Within r2SCAN meta-GGA, TaNi₆Al (space group P4/mmm) (remark: without LO-TO splitting) is found to have a highest-frequency Γ mode without LO–TO splitting of 331 cm⁻¹.

TiZrS₃Se (space group Cm) was studied in r2SCAN+D3(BJ) (remark: without LO-TO splitting), where its highest-frequency Γ mode without LO–TO splitting equals 343 cm⁻¹.

Within r2SCAN meta-GGA, LuScAu2O6 (space group P2/m) (remark: without LO-TO splitting) is found to have a highest-frequency Γ mode without LO–TO splitting of 771 cm⁻¹.

Ba₂PtZnN (space group P4/mmm) was studied in SevenNet-l3i5 (machine-learned potential) (remark: without LO-TO splitting), where its highest-frequency Γ mode without LO–TO splitting equals 878 cm⁻¹.